With DFT-PBEsol, we obtain for RhCuAl2 (P4/mmm) (+1% biaxial strain in the (001) plane) a lattice constant a of 3.001 Å, a lattice constant c of 5.880 Å, a density of 6.911 g/cm³, a mean distance to the nearest neighbour of 2.580 Å, a shortest distance from Al to its first shell of neighbours of 2.578 Å and a longest distance from Al to its first shell of neighbours of 2.585 Å. Calculations on Pb2Bi2Te5 (P-3m1) with rev-vdW-DF2 yield a lattice constant a of 4.487 Å, a lattice constant c of 18.20 Å, a density of 7.694 g/cm³ and a mean distance to the nearest neighbour of 3.096 Å. When it is measured, a = 4.46, c = 17.5 Å (hexagonal). When Pb2Bi2Te5 (Pb2Bi2Se5 type, P-3m1) is measured, the density is 8.1 g/cm³ (film, from lattice parameters, electron diffraction).